Computed values

* PtBa2 (space group R-3m): PBEsol calculated Eg 0.0 eV
* CuNiZrSi2 (space group I-4m2): PBEsol wavenumber of the lowest-lying optical phonon at the Brillouin zone centre (negative if imaginary) 165.3 cm⁻¹
* Hf2YN3, film with its surfaces parallel to the (11-20) planes, thickness ≈ 10 Å, indices referred to the ordered cell: PBEsol N(E) within ~0.2 eV of EF 0.453 states/eV per atom
* In8N3As5 (space group Pmm2), neutral In_{As} (site 2 of 3), relative to the pure elements, supercell of 32 atoms: PET-OMat-S (machine-learned potential) formation energy 1.5 eV
* chalcopyrite copper indium selenide, Ni_{Cu}, x_Ni = 25%: r2SCAN lattice parameter a 5.848 Å, lattice constant c 11.47 Å, average distance from the impurity site to the 4 nearest atoms 2.389 Å, relative variation of the volume per atom -0.160 %
* Sr2Zn4GeSi3 (space group P-4m2), neutral O interstitial, 30-atom cell, from the pure elements: PBEsol formation energy -3.0 eV
* zinc blende cadmium monosulfide (space group F-43m), Te_{Cd}, 1 of 16 replaced: HSE06 (remark: doubtful: it includes the strain energy of another functional's geometry) ΔE_sub 3.2 eV
* Sr2Cu (space group C2/m): r²SCAN+D3(BJ)-ATM atomic volume 38 Å3/atom
* ordered MgTe0.25S0.75 (space group Cm): PET-OMAD-S (machine-learned potential) atomic volume 25 Å3/atom
* Hf3Zr2TaN6 (space group P3m1), C substituting for N (site 5 of 6), 1 in 24: vdW-DF3-opt2 N(E) within ~0.4 eV of EF 0.279 states/eV per atom
* ordered In0.25Al0.75As (space group P3m1), (11-20)-oriented surface, 6.1 Å thick film: HSE06 average distance from each atom to its closest neighbor 2.455 Å, film thickness measured between the outermost atomic centers 4.798 Å, min. internuclear distance 2.403 Å
* LaBa8 (space group I4/mmm), (100)-oriented surface, 19.0 Å thick film: HSE06 calculated Eg 0.0 eV
* Na2Mn3Cl8 (space group R-3m), O substituting for Cl (3-fold site), 1 in 16: PBEsol (remark: doubtful) highest spin moment of any atom 3.866 Bohr magnetons
* tritin tetraoxide (space group P21/c), freestanding sheet, 1L: r²SCAN+rVV10 electron affinity 2.4 eV
* TiV2Mo (space group F-43m): PBEsol bulk modulus B 190 GPa
* ordered Ga0.125Al0.875Sb (space group Cm), neutral Ga_{Sb} (site 3 of 8), relative to the pure elements, supercell of 32 atoms: r2SCAN (remark: doubtful) formation energy 2.1 eV